Computed values

Within r²SCAN+D3(BJ)-ATM, rhombohedral LaO$_{6}$Y$_{3}$ (R3, no. 146) is found to have a formation energy of -3.82 eV/atom.
Within PBEsol, trigonal CoPd$_{2}$Si$_{6}$ (P-3m1, no. 164) is found to have a formation energy of -0.39 eV/atom.
orthorhombic ordered Sc$_{0.625}$Ga$_{0.375}$N (Immm, no. 71) was studied in PBEsol, where its formation energy equals -1.29 eV/atom.
Within HSE06, tetragonal AlCu$_{2}$Ta (P4/mmm, no. 123) is found to have a formation energy of 0.00 eV/atom.
Within r²SCAN+SOC, Mo2TaSi3 (Amm2) is found to have a formation energy of -0.15 eV/atom.
Within HSE06, tetragonal Fe$_{4}$HfSi$_{3}$ (P4/mmm, no. 123) is found to have a formation energy of -0.01 eV/atom.
Within r2SCAN, Cs2Li2SeTe (P4mm) is found to have a formation energy of -1.32 eV/atom.
NaMgBO3 (P-1) was studied in SevenNet-0 (machine-learned potential), where its formation energy equals -2.43 eV/atom.
rhombohedral ordered Cd$_{0.125}$Hg$_{0.5}$Zn$_{0.375}$Se (R3m, no. 160) was studied in r²SCAN+D3(BJ) (remark: doubtful: it includes the strain energy of another functional's geometry), where its formation energy equals -0.49 eV/atom.
Within r2SCAN, rhombohedral AgPt$_{4}$ (R-3m, no. 166) is found to have a formation energy of -0.01 eV/atom.
Within r2SCAN, Ge5SSe2Te2 (R3m) (remark: doubtful: it relaxed to a cell whose proportions differ from the given one's by over 8%) is found to have a formation energy of -0.10 eV/atom.
Mg3Zr2 (R-3m) was studied in SevenNet-l3i5 (machine-learned potential), where its formation energy equals 0.03 eV/atom.
Within WC, hexagonal C$_{2}$SiV$_{2}$W (P6$_{3}$/mmc, no. 194) is found to have a formation energy of -0.34 eV/atom.
Within LDA, hexagonal AlGeTi (P-62m, no. 189) (remark: doubtful: it includes the strain energy of another functional's geometry) is found to have a formation energy of -0.38 eV/atom.
Within LDA, tetragonal Pd$_{5}$SbY (P4/mmm, no. 123) is found to have a formation energy of -0.70 eV/atom.
Within PBEsol, orthorhombic AuI$_{2}$Li$_{4}$N (Immm, no. 71) is found to have a formation energy of -0.82 eV/atom.
Within r²SCAN+rVV10, cubic CuMgNiSn (F-43m, no. 216) is found to have a formation energy of -0.15 eV/atom.
Within LDA, Cd2Si2PAs3 (C2) is found to have a formation energy of -0.12 eV/atom.
trigonal Ag$_{2}$As$_{2}$CaLa (P-3m1, no. 164) was studied in r²SCAN+SOC, where its formation energy equals -0.89 eV/atom.
tetragonal Ba$_{3}$La (I4/mmm, no. 139) was studied in rMS-RPBEl, where its formation energy equals 0.21 eV/atom.
Within PBEsol, rhombohedral BaPd$_{2}$Zn (R-3m, no. 166) is found to have a formation energy of -0.54 eV/atom.
Within HSE06+D3(BJ), BiSb3S4TeSe (Cm) is found to have a formation energy of -0.33 eV/atom.
Pt5CdP (P4/mmm) was studied in r2SCAN, where its formation energy equals -0.41 eV/atom.
MgZn3S3Se (Amm2) was studied in r²SCAN+rVV10, where its formation energy equals -1.14 eV/atom.
ScPt6Cu (P4/mmm) was studied in WC (remark: doubtful: it includes the strain energy of another functional's geometry), where its formation energy equals -0.59 eV/atom.
monoclinic BiI$_{6}$Rh (C2, no. 5) was studied in HSE06+D3(BJ), where its formation energy equals -0.78 eV/atom.
Within MACE-MPA-0 (machine-learned potential), monoclinic Bi$_{2}$EuLi$_{3}$S$_{6}$ (C2/m, no. 12) is found to have a formation energy of -1.03 eV/atom.
Within PBEsol, K4H3F (I4/mmm) is found to have a formation energy of -0.84 eV/atom.
Within HSE06, monoclinic ordered Cu$_{2}$MgSi$_{0.5}$Ge$_{0.5}$S$_{4}$ (Pm, no. 6) is found to have a formation energy of -0.80 eV/atom.
Within vdW-DF-C09, tetragonal Cl$_{5}$FTiZr (I4mm, no. 107) (remark: not the ground state; doubtful: it includes the strain energy of another functional's geometry) is found to have a formation energy of -2.08 eV/atom.
monoclinic PSSeZr$_{2}$ (P2/m, no. 10) was studied in r2SCAN (remark: doubtful: it includes the strain energy of another functional's geometry), where its formation energy equals -1.62 eV/atom.
CaCu2Zn3 (P6/mmm) was studied in PBEsol, where its formation energy equals -0.22 eV/atom.